## amorphous In-Ga oxide (In:Ga = 1:1), O atom (neighbours In at 2.22 Å (which has 5 O), In at 2.24 Å (5 O), Ga at 2.24 Å (5 O), In at 2.30 Å (5 O); 2.42 Å from the defect) at an O vacancy (charge +2; the missing O was bonded to 2 In and 1 Ga; nearest metals In at 1.9 Å, In at 2.3 Å, Ga at 2.6 Å, Ga at 3.1 Å and In at 3.2 Å)
LAK on r²SCAN geometries results
remark: such values missed their lab check; a learned potential made the glass
oxygen-17 quadrupolar coupling C_Q: -3.15 MHz
quadrupolar asymmetry parameter ηQ: 0.73

## amorphous In-Ga-Zn-O (In:Ga:Zn = 3:2:1), O atom (bonded to 4 In; 3.36 Å from the defect) at an O vacancy holding one H (charge -1; as H on metal; the missing O was bonded to 3 In; nearest metals In at 1.9 Å, In at 2.0 Å, In at 2.4 Å, In at 3.0 Å and Ga at 3.5 Å)
HSE06 on r²SCAN geometries results
remark: such values missed their lab check; a learned potential made the glass; metals trap two of the electrons, and in HSE06 such forms are almost never as stable as charge +1
oxygen-17 quadrupolar coupling C_Q: -2.19 MHz

## amorphous In-Ga-Zn-O (In:Ga:Zn = 2:1:2), O atom (neighbours Zn at 1.95 Å (which has 5 O), Ga at 1.95 Å (5 O), In at 2.06 Å (6 O); 2.4 Å from the defect) at interstitial H (charge -1; as H on metal; nearest metals Ga at 1.7 Å, In at 1.8 Å, Zn at 3.0 Å, In at 3.0 Å and Zn at 3.1 Å)
HSE06 on r²SCAN geometries results
remark: such values missed their lab check; a learned potential made the glass; usually not the lowest form at this charge; includes a lasting rearrangement of the glass
oxygen-17 quadrupolar coupling C_Q: 5.30 MHz
quadrupolar asymmetry parameter ηQ: 0.45

## amorphous In-Ga oxide (In:Ga = 2:1), O atom (bonded to 2 In and 1 Ga; 2.94 Å from the defect) at interstitial H (charge -1; as a hydroxyl; nearest metals In at 2.5 Å, In at 2.6 Å, In at 2.7 Å, Ga at 2.8 Å and Ga at 3.1 Å)
DFT (r2SCAN) results
remark: such values missed their lab check; a learned potential made the glass; metals trap two of the electrons, and in HSE06 such forms are almost never as stable as charge +1; includes a lasting rearrangement of the glass; the sign means little, as η is near 1
oxygen-17 quadrupolar coupling C_Q: 3.85 MHz
quadrupolar asymmetry parameter ηQ: 0.99

## amorphous In-Zn oxide (In:Zn = 1:3), O atom (bonded to 1 In and 3 Zn; 3.46 Å from the defect) at an O vacancy (charge +2; the missing O was bonded to 4 Zn; nearest metals Zn at 1.8 Å, Zn at 1.9 Å, Zn at 2.0 Å, Zn at 2.1 Å and Zn at 3.0 Å)
LAK on r²SCAN geometries results
remark: such values missed their lab check; a learned potential made the glass
oxygen-17 quadrupolar coupling C_Q: 0.92 MHz

## amorphous In-Ga-Zn oxide (In:Ga:Zn = 1:1:4), O atom (bonded to 2 In and 2 Zn; 3.69 Å from the defect) at interstitial H (charge +1; as a hydroxyl; nearest metals Zn at 2.4 Å, Ga at 2.4 Å, Zn at 2.6 Å, In at 2.7 Å and Ga at 3.3 Å)
LAK on r²SCAN geometries results
remark: such values missed their lab check; a learned potential made the glass; includes a lasting rearrangement of the glass
oxygen-17 quadrupolar coupling C_Q: -1.84 MHz

## amorphous In-Ga-Zn oxide (In:Ga:Zn = 1:4:1), O atom (bonded to 2 Ga and 1 Zn at 1.85 to 1.87 Å), defect-free, quenched sample 7
HSE06 on r²SCAN geometries results
remark: such values missed their lab check; a learned potential made the glass
oxygen-17 quadrupolar coupling C_Q: 4.46 MHz

## amorphous oxide of In and Ga in the atomic ratio 1:2, O atom (bonded to 4 Ga; 2.85 Å from the defect) at an O vacancy holding one H (charge -1; as H on metal; the missing O was bonded to 1 In and 2 Ga; nearest metals Ga at 1.6 Å, In at 1.7 Å, Ga at 2.1 Å, Ga at 3.2 Å and Ga at 3.8 Å)
LAK on r²SCAN geometries results
remark: such values missed their lab check; a learned potential made the glass; metals trap two of the electrons, and in HSE06 such forms are almost never as stable as charge +1
oxygen-17 quadrupolar coupling C_Q: -2.63 MHz

## amorphous Ga2O3 (a-Ga2O3), O atom (bonded to 4 Ga; 2.64 Å from the defect) at interstitial H (charge -1; as H on metal; nearest metals Ga at 1.6 Å, Ga at 1.9 Å, Ga at 2.9 Å, Ga at 3.0 Å and Ga at 3.4 Å)
DFT (r2SCAN) results
remark: such values missed their lab check; a learned potential made the glass; usually not the lowest form at this charge; includes a lasting rearrangement of the glass; the sign means little, as η is near 1
oxygen-17 quadrupolar coupling C_Q: 1.88 MHz
quadrupolar asymmetry parameter ηQ: 0.95

## amorphous oxide of Ga and Zn in the atomic ratio 1:1, O atom (bonded to 2 Ga and 1 Zn; 2.73 Å from the defect) at an O vacancy holding one H (charge -1; as H on metal; the missing O was bonded to 2 Ga and 1 Zn; nearest metals Ga at 1.2 Å, Ga at 1.8 Å, Zn at 2.1 Å, Ga at 3.4 Å and Ga at 3.7 Å)
DFT (r2SCAN) results
remark: such values missed their lab check; a learned potential made the glass; metals trap two of the electrons
oxygen-17 quadrupolar coupling C_Q: 5.32 MHz
quadrupolar asymmetry parameter ηQ: 0.14

## amorphous oxide of In and Zn in the atomic ratio 2:1, O atom (bonded to 3 In and 1 Zn at 1.90 to 2.40 Å), pristine, quenched model 7
HSE06 on r²SCAN geometries results
remark: such values missed their lab check; a learned potential made the glass
oxygen-17 quadrupolar coupling C_Q: 0.88 MHz

## amorphous In-Ga-Zn oxide (In:Ga:Zn = 2:1:1), O atom (bonded to 1 In, 1 Ga and 1 Zn; to 1 In, 1 Ga and 2 Zn without the defect; 2.92 Å from the defect) at an O vacancy (charge +2; the missing O was bonded to 1 In, 2 Ga and 1 Zn; nearest metals Ga at 2.1 Å, Ga at 2.3 Å, In at 2.7 Å, Ga at 3.0 Å and Zn at 3.0 Å)
LAK on r²SCAN geometries results
remark: such values missed their lab check; a learned potential made the glass; includes a lasting rearrangement of the glass
oxygen-17 quadrupolar coupling C_Q: 2.35 MHz

## amorphous In-Ga-Zn-O (In:Ga:Zn = 1:2:1), O atom (bonded to 3 Ga at 1.87 to 1.89 Å), pristine, quenched model 6
HSE06 on r²SCAN geometries results
remark: such values missed their lab check; a learned potential made the glass
oxygen-17 quadrupolar coupling C_Q: 6.51 MHz

## amorphous oxide of Ga and Zn in the atomic ratio 5:1, O atom (bonded to 3 Ga; 2.62 Å from the defect) at interstitial H (charge -1; as H on metal; nearest metals Ga at 1.6 Å, Ga at 2.3 Å, Ga at 2.8 Å, Ga at 2.9 Å and Zn at 3.0 Å)
HSE06 on r²SCAN geometries results
remark: such values missed their lab check; a learned potential made the glass; usually not the lowest form at this charge
oxygen-17 quadrupolar coupling C_Q: 5.62 MHz

## amorphous In-Ga-Zn-O (In:Ga:Zn = 3:1:1), O atom (bonded to 4 In at 2.14 to 2.37 Å), pristine, quenched model 6
HSE06 on r²SCAN geometries results
remark: such values missed their lab check; a learned potential made the glass
oxygen-17 quadrupolar coupling C_Q: -2.99 MHz

## amorphous In-Ga-Zn-O (In:Ga:Zn = 3:1:2), O atom (bonded to 3 In; 3.06 Å from the defect) at interstitial H (charge +1; as a hydroxyl; nearest metals Ga at 2.3 Å, In at 2.7 Å, In at 2.7 Å, In at 2.9 Å and In at 2.9 Å)
LAK on r²SCAN geometries results
remark: such values missed their lab check; a learned potential made the glass; includes a lasting rearrangement of the glass
oxygen-17 quadrupolar coupling C_Q: 2.79 MHz

## amorphous In-Ga-Zn-O (In:Ga:Zn = 4:1:1), O atom (of a hydroxyl; neighbours Ga at 1.92 Å (which has 5 O), In at 2.08 Å (5 O); H at 0.980 Å; 0.98 Å from the defect) at interstitial H (charge +1; as a hydroxyl; nearest metals Zn at 2.3 Å, Ga at 2.5 Å, In at 2.6 Å, In at 3.4 Å and In at 3.4 Å)
HSE06 on r²SCAN geometries results
remark: such values missed their lab check; a learned potential made the glass; includes a lasting rearrangement of the glass; the sign means little, as η is near 1
oxygen-17 quadrupolar coupling C_Q: -6.00 MHz
quadrupolar asymmetry parameter ηQ: 0.90

## amorphous oxide of Ga and Zn in the atomic ratio 2:1, O atom (bonded to 2 Ga and 1 Zn at 1.80 to 1.97 Å), pristine, quenched model 4
HSE06 on r²SCAN geometries results
remark: such values missed their lab check; a learned potential made the glass
oxygen-17 quadrupolar coupling C_Q: 5.40 MHz

## amorphous In-Zn oxide (In:Zn = 1:5), O atom (bonded to 1 In and 3 Zn; 3.01 Å from the defect) at an O vacancy (charge +2; the missing O was bonded to 4 Zn; nearest metals Zn at 1.7 Å, Zn at 2.4 Å, Zn at 2.7 Å, Zn at 2.9 Å and In at 3.1 Å)
HSE06 on r²SCAN geometries results
remark: such values missed their lab check; a learned potential made the glass; includes a lasting rearrangement of the glass; the sign means little, as η is near 1
oxygen-17 quadrupolar coupling C_Q: -2.94 MHz

## amorphous In-Zn oxide (In:Zn = 1:2), O atom (bonded to 1 In and 3 Zn; 3.89 Å from the defect) at interstitial H (charge +1; as a hydroxyl; nearest metals Zn at 2.3 Å, Zn at 2.4 Å, In at 2.5 Å, Zn at 2.5 Å and Zn at 2.6 Å)
DFT (r2SCAN) results
remark: such values missed their lab check; a learned potential made the glass
oxygen-17 quadrupolar coupling C_Q: -3.09 MHz
quadrupolar asymmetry parameter ηQ: 0.64

## amorphous oxide of In and Ga in the atomic ratio 3:1, O atom (bonded to 1 In and 2 Ga; 2.63 Å from the defect) at an O vacancy (charge +2; the missing O was bonded to 2 In and 1 Ga; nearest metals Ga at 2.3 Å, In at 2.5 Å, In at 2.5 Å, Ga at 2.6 Å and In at 2.9 Å)
LAK on r²SCAN geometries results
remark: such values missed their lab check; a learned potential made the glass
oxygen-17 quadrupolar coupling C_Q: 4.02 MHz

## amorphous In-Ga-Zn-O (In:Ga:Zn = 5:1:3), O atom (bonded to 3 In and 1 Zn; 2.77 Å from the defect) at an O vacancy holding one H (charge -1; as H on metal; the missing O was bonded to 3 In and 1 Zn; nearest metals In at 1.6 Å, In at 2.0 Å, Zn at 2.1 Å, In at 2.7 Å and In at 3.4 Å)
HSE06 on r²SCAN geometries results
remark: such values missed their lab check; a learned potential made the glass; it may ionize in a larger cell; metals trap two of the electrons, and in HSE06 such forms are almost never as stable as charge +1; the sign means little, as η is near 1
oxygen-17 quadrupolar coupling C_Q: 2.77 MHz

## amorphous In2O3, O atom (bonded to 4 In; 3.47 Å from the defect) at two interstitial H from a split H2 (charge 0; as one H on metal and a hydroxyl; the metals nearest to either H are In at 1.7 Å, In at 2.7 Å, In at 2.8 Å, In at 2.9 Å and In at 3.2 Å)
HSE06 on r²SCAN geometries results
remark: such values missed their lab check; a learned potential made the glass; includes a lasting rearrangement of the glass
oxygen-17 quadrupolar coupling C_Q: -2.02 MHz

## amorphous In-Ga-Zn-O (In:Ga:Zn = 1:3:6), O atom (bonded to 1 In, 1 Ga and 2 Zn; to 1 Ga and 2 Zn without the defect; 3.56 Å from the defect) at interstitial H (charge -1; as a hydroxyl; nearest metals Zn at 2.5 Å, Zn at 2.6 Å, In at 2.7 Å, In at 2.8 Å and In at 3.1 Å)
HSE06 on r²SCAN geometries results
remark: such values missed their lab check; a learned potential made the glass; metals trap two of the electrons, and in HSE06 such forms are almost never as stable as charge +1
oxygen-17 quadrupolar coupling C_Q: 3.05 MHz